Calculated properties

Crystal  System  Theory  Remark  Result
clean β-Ga₂O₃(010) surface  surface Ga atom (bonded to 3 O, and to F of the adsorbate; 0.1 Å above the adsorbate-free surface's top heavy atom) beside reacted WF6 (split into F5W (on Ga and O) and F (on Ga)), coverage 0.73 × 10¹⁴ cm⁻²  HSE06 ΔSCF on r2SCAN+rVV10 geometries  its lab check passed, but had no case like this; the surface is metastable, as it has a lower form; other products may be lower  gallium 2p3/2 core-electron binding energy shift (ΔCEBE) from the same level in the substrate -0.64 eV
4H-SiC  Crᵢ center, 4H polytype, charge +1, 1 unpaired electron(s), no free-carrier scattering, 1×10²⁰ defects/cm³, direction-averaged  r2SCAN + T-matrix and Boltzmann transport  this method missed its lab check on dopants that give free carriers; the defect's scattering is probably a little low; leaves out scattering by the defect's spin or reorientation  phonon thermal conductivity at 200 K 388 W/(m K); phonon thermal conductivity at 400 K 161 W/(m K); phonon thermal conductivity at 600 K 107 W/(m K)
cubic BN (F-43m) doped with Sn on 6.25% of the B sites (5.3×10²¹ cm⁻³)  periodically repeated neutral dopants, lattice constants fixed at the undoped r2SCAN values, no SOC  r2SCAN  not checked against measurements  Fermi level position above the conduction band edge of the undoped host in the rigid-band approximation (RBA) at the same electron count 1.126 eV; rigid-band DOS at E_F of the host at the same n-type carrier concentration 8e+21 per eV per cm³
bare Ge(100), with buckled dimers (p(2×2))  band of the N-C stretch of CH2 bonded to C and N (2 modes per cell) at the reacting site after the step Hf(NEtMe)4 → Hf(NEtMe)3* + NEtMe*, 1.3 nm² cell  rev-vdW-DF2  the product may have lower forms  mean bond distance of the stretching bonds 1.493 Å